{"formula": "dissociation of adsorbed TiH(CH3)Cl2 into adsorbed Ti(CH3)Cl2 and an adsorbed H atom on Al-terminated γ-TiAl(110)", "xc": "harmonic transition-state theory on RPBE//rev-vdW-DF2", "remark": "may include the slab's own magnetism", "common logarithm of the rate constant of the back reaction in s⁻¹ per site, at 300 °C and unit coverages": 8.9}
{"formula": "Ru(0001) (clean surface)", "case": "surface Ru atom (bonded to 9 Ru, and to 2 C of the adsorbate; 0.1 Å above the adsorbate-free surface's top heavy atom; one of 2 alike) beside reacted thiophene (rearranged), coverage 0.99 per nm²", "xc": "PBEsol ΔSCF on r2SCAN+rVV10 geometries", "remark": "its lab check passed, but had no case like this; other products may be lower", "Ru 3d5/2 BE (vs. EF, one-point calibration to experiment) [eV]": 279.71, "ΔEB(Ru 3d5/2) relative to the substrate line [eV]": -0.29}
{"formula": "dimerized Si(100)-(2×1), θ(H) = 1 ML, one H on every dimer atom", "case": "reaction Si-H* + B2H6 → Si-B2H5* + H2 (ligand exchange on a hydrogen-ended surface), 1.18 nm² cell", "xc": "transition-state theory on rev-vdW-DF2//r2SCAN+rVV10", "remark": "not checked against measurements; other bonds change too", "log k (base 10, s⁻¹) referenced to the adsorbed state, T = 300 °C": 1.4}
{"formula": "amorphous In-Ga-O with In:Ga = 1:1", "case": "O atom (bonded to 2 In and 1 Ga; 3.11 Å from the defect) at an O vacancy holding one H (charge -1; as H on metal; the missing O was bonded to 2 In and 1 Ga; nearest metals Ga at 1.7 Å, In at 2.3 Å, In at 2.4 Å, Ga at 3.1 Å and In at 3.2 Å)", "xc": "DFT (r2SCAN)", "remark": "not checked against measurements; a learned potential made the glass; metals trap two of the electrons, and in HSE06 such forms are almost never as stable as charge +1; without the cell's charged background, about 0.2 eV higher per unit of positive charge; with the core hole its sign may differ", "O 1s XPS binding energy shift (initial-state approximation) referenced to the mean of all O sites in the defect-free film [eV]": 0.01, "initial-state contribution to the O 1s binding energy shift, referenced to the same atom with no defect present [eV]": 0.04}
{"formula": "cuprite (Cu2O)", "case": "Ca-on-Cu substitution, in the growth that favours it most, with chemical potentials relative to the elements of -4.92 eV for Ca and 0 eV for Cu", "xc": "r2SCAN with HSE06 band edges + a hydrogenic model with r2SCAN's band mass", "remark": "not converged with the cell's size; not checked against measurements", "formation energy at the VBM for charge state 0 [eV]": 2.78}
{"formula": "reaction NH* + O* → OH* + N* on Si-terminated CoSi2(111) precovered with 16.1 Si per nm²", "case": "1.12 nm² cell", "xc": "harmonic transition-state theory on rev-vdW-DF2", "remark": "this method missed its lab check on clean surfaces' barriers", "log₁₀(k1/s⁻¹), forward step, per site with θ = 1 for each adsorbed reactant, T = 200 °C": 8.9, "log₁₀(k1/s⁻¹), forward step, per site with θ = 1 for each adsorbed reactant, T = 300 °C": 9.6, "log₁₀(k1/s⁻¹), forward step, per site with θ = 1 for each adsorbed reactant, T = 400 °C": 10.1}
{"formula": "oxygen atom transfer from the adsorbed CH(O)CHCHCHCH ring to the Ir(111) surface to leave adsorbed Cp", "xc": "optB88-vdW//rev-vdW-DF2", "remark": "not checked against measurements", "energy of reaction with all species adsorbed separately [eV]": -0.40}
{"formula": "amorphous InGaZnO4 of low density (4.75 g/cm³)", "case": "In atom (bonded to 5 O; 2.20 Å from the defect) at an O vacancy holding one H (charge -1; as H on metal; the missing O was bonded to 3 In; nearest metals In at 2.0 Å, In at 2.2 Å, In at 2.3 Å, Ga at 3.2 Å and Zn at 3.6 Å)", "xc": "DFT (r2SCAN)", "remark": "not checked against measurements; a learned potential made the glass; it may ionize in a larger cell; metals trap two of the electrons, and in HSE06 such forms are almost never as stable as charge +1; without the cell's charged background, about 0.2 eV higher per unit of positive charge; with the core hole its sign may differ", "In 1s XPS binding energy shift (initial-state approximation) referenced to the mean of all In sites in the defect-free film [eV]": 0.25, "initial-state contribution to the In 1s binding energy shift, referenced to the same atom with no defect present [eV]": 0.00}